Crystal & Space group & Case & Functional & Remark & Result \\
\hline
tetragonal Y$_2$MnIr$_4$Si$_3$ (yttrium manganese iridium silicide) & P$\bar{4}$m2, no. 115 & La-on-Y substitution, 1 of 8 replaced & r²SCAN & not the ground state & lattice constant a 4.074 Å; lattice constant c 10.21 Å; mean distance from the doped site to its 16 nearest neighbours 3.218 Å; change in volume per atom 0.721 % \\
HfPt4S2Se8 & Cm & - & r2SCAN+D3(BJ) & - & lattice constant a 13.23 Å; lattice constant b 3.670 Å; lattice constant c 13.78 Å; density 8.229 g/cm³; mean distance to the nearest neighbour 2.482 Å; β of the conventional cell 93.56 ° \\
tetragonal intermetallic Sc$_5$In$_2$Al & I4/mmm, no. 139 & - & r²SCAN & - & lattice constant a 4.428 Å; lattice constant c 18.07 Å \\
rhombohedral CsRbAuCl (cesium rubidium gold chloride) & R3m, no. 160 & K-on-Rb substitution, 1 of 7 replaced & r²SCAN & - & lattice constant a 4.861 Å; lattice constant c 24.46 Å; mean distance from the doped site to its 6 nearest neighbours 3.323 Å; change in volume per atom -0.962 % \\
monoclinic Mg$_2$Zn$_2$S$_3$Se & Pm, no. 6 & - & r²SCAN & - & lattice constant a 6.451 Å; lattice constant b 3.961 Å; lattice constant c 6.867 Å \\
monoclinic Zn$_6$STe$_5$ & Pm, no. 6 & Al-on-Zn substitution (site 5 of 6), 1 of 12 replaced & r²SCAN & - & lattice constant a 7.349 Å; lattice constant b 4.303 Å; lattice constant c 10.38 Å; mean distance from the doped site to its 4 nearest neighbours 2.651 Å; change in volume per atom 1.520 % \\
monoclinic Sr$_2$SiS$_4$ & P2$_1$/m, no. 11 & - & HSE06 & - & lattice constant a 6.617 Å; lattice constant b 6.661 Å; lattice constant c 8.258 Å \\
tetragonal Fe$_2$Ni$_9$As (iron nickel arsenide) & P4/mmm, no. 123 & Bi-on-As substitution, 1 of 4 replaced & PBEsol & - & lattice constant a 3.525 Å; lattice constant c 10.61 Å; mean distance from the doped site to its 12 nearest neighbours 2.616 Å; change in volume per atom 1.891 % \\
tetragonal Zr$_3$GeO$_8$ & I$\bar{4}$2m, no. 121 & Hf-on-Zr substitution (8-fold site), 1 of 6 replaced & r²SCAN & - & lattice constant a 5.012 Å; lattice constant c 10.46 Å; mean distance from the doped site to its 8 nearest neighbours 2.188 Å; change in volume per atom -0.570 % \\
monoclinic PbSn$_3$S$_4$ (lead tin sulfide) & Pm, no. 6 & - & r2SCAN+rVV10 & - & lattice constant a 6.224 Å; lattice constant b 4.073 Å; lattice constant c 8.330 Å; density 5.844 g/cm³; mean distance to the nearest neighbour 2.622 Å; mean distance from S to its nearest neighbour 2.612 Å \\
B2 ScCo & - & Ir-on-Co substitution, 1 of 16 replaced & r²SCAN & - & lattice constant a 3.142 Å; mean distance from the doped site to its 8 nearest neighbours 2.748 Å; change in volume per atom 0.957 % \\
hexagonal Nb$_3$MoN$_4$ (niobium molybdenum nitride) & P$\bar{6}$m2, no. 187 & C-on-N substitution (next to 6 Nb), with 6.25% carbon & r²SCAN & - & lattice constant a 2.958 Å; lattice constant c 11.12 Å; mean distance from the doped site to its 6 nearest neighbours 2.194 Å; change in volume per atom 0.179 % \\